DFT results

Crystal  Symmetry  Functional  Remark  Result
Mn2SiSe4  Pnma  DFT (r2SCAN)  -  net magnetization 0.00 μ_B/atom
Y8Pd24Al  Pm-3m  DFT (r2SCAN)  metallic, and in good metals electrons carry most of the heat  B/G 2.74; speed of sound (longitudinal) 4.62 km s⁻¹; sound velocity v_T (shear mode) 2.29 km s⁻¹; average elastic wave velocity v_m 2.57 km s⁻¹; Debye characteristic temperature 296 K; glass limit of κ_lat 0.77 W/(m·K)
La2AuSn  Amm2  DFT (r2SCAN)  -  La 5d orbital occupancy per atom 2.0; E_F-referenced center of mass of the occupied La 5d partial DOS -2.05 eV; La 4f orbital occupancy per atom 0.1; E_F-referenced center of mass of the occupied La 4f partial DOS -1.58 eV; Au 5d orbital occupancy per atom 9.5; E_F-referenced center of mass of the occupied Au 5d partial DOS -4.86 eV
Cs8HfMo6O24  C2/m  DFT (r2SCAN)  -  effective hole mass along a direction tilted 5° from the c axis 35 m0
Cs2TlYBr6  P21/c  r²SCAN+rVV10  -  density of states effective mass for electrons 1.1 m0; effective density of states for electrons at T = 300 K 2.9e+19 cm⁻³; ΔE to next CB 0.00 eV; hole effective mass 1.4 m0; hole DOS effective mass 2.2 m0; effective density of states for holes at T = 300 K 7.9e+19 cm⁻³
Sr2Zn4InSi3  P-4m2  DFT (r2SCAN)  -  elastic stiffness C11 112 GPa; elastic stiffness C12 43.4 GPa; elastic stiffness C13 36.8 GPa; elastic stiffness C33 139 GPa; elastic stiffness C44 35.6 GPa; elastic stiffness C66 42.8 GPa
LiPbRu2O8  C2/m  DFT (r2SCAN)  -  Drude plasma frequency 0.89 eV; Fermi velocity v_F (rms) 1.61 ×10⁵ m/s; λ × ρ_0 108 ×10⁻¹⁶ Ω m²; smallest intraband plasma frequency 0.69 eV; ω_p,max 0.99 eV; electrical resistivity times electron mean free path (ρ·λ) for transport along the best axis 89.7 ×10⁻¹⁶ Ω m²
Zr2Co2Sn  P4/mbm  DFT (r2SCAN)  -  density of states at the Fermi level with spin-orbit coupling 0.30 per eV per atom
Ag2NpI6  R3  r²SCAN+rVV10  -  m* of holes parallel to the (001) plane 3.3 m0; effective mass of holes in the c direction 2.5 m0
BaGa4O7  P63/m  DFT (r2SCAN)  -  B/G 2.13; speed of sound (longitudinal) 6.53 km s⁻¹; sound velocity v_T (shear mode) 3.51 km s⁻¹; average elastic wave velocity v_m 3.92 km s⁻¹; Debye characteristic temperature 499 K; glass limit of κ_lat 1.4 W/(m·K)
Au2InBi  Pmmn  DFT (r2SCAN)  -  Drude plasma frequency 5.74 eV; Fermi velocity v_F (rms) 9.36 ×10⁵ m/s; λ × ρ_0 14.7 ×10⁻¹⁶ Ω m²; smallest intraband plasma frequency 5.41 eV; ω_p,max 6.13 eV; electrical resistivity times electron mean free path (ρ·λ) for transport along the best axis 13.4 ×10⁻¹⁶ Ω m²
Ba3Rh4Si16  I4/mmm  DFT (r2SCAN)  -  interband part of Im ε(ω) at a photon energy of 3 eV 14; interband part of Im ε(ω) at a photon energy of 5 eV 8.9
Ca3Ga4Al7  C2/m  DFT (r2SCAN)  -  elastic stiffness C11 127 GPa; elastic stiffness C12 32.5 GPa; elastic stiffness C13 33.2 GPa; elastic stiffness C22 115 GPa; elastic stiffness C23 49.4 GPa; elastic stiffness C33 108 GPa
C24H24B2O6  P-1  r²SCAN+rVV10  -  O 2p orbital occupancy per atom 4.5; occupied O 2p band center relative to the valence band maximum -5.57 eV
Tl3HoSc2Se6  C2/m  r²SCAN+rVV10  -  closest Sc–Se contact distance 2.72 Å; closest Ho–Se contact distance 2.82 Å; closest Tl–Se contact distance 3.22 Å
Y2AgP2O  C2/m  DFT (r2SCAN)  -  E_above_hull 92 meV per atom; E_coh 5.28 eV atom⁻¹; crystal density 5.39 g/cm3